monoclinic HfSeTe in P2/m was studied in r²SCAN, where its crystal density equals 7.16 g/cm³, its decomposition energy ΔE$_d$ (compound minus competing phases) equals 11 meV atom⁻¹ and its DOS(E$_F$) equals 0.03 per eV per atom. Within r²SCAN, KGeB3 in R-3m is found to have a crystal density of 3.57 g/cm³, a decomposition energy ΔE$_d$ (compound minus competing phases) of 32 meV atom⁻¹ and an E$_{coh}$ per atom of 4.75 eV atom⁻¹.